DFT results

| Formula | Space group | Theory | Remark | Alloy formation enthalpy from the R3c parent compounds CdSnO3 and ZnSnO3 [meV atom⁻¹] |
|---|---|---|---|---|
| ordered Zn0.5Cd0.5SnO3 | R3, rhombohedral | DFT (LDA) | doubtful: it includes the strain energy of another functional's geometry | 13.18 |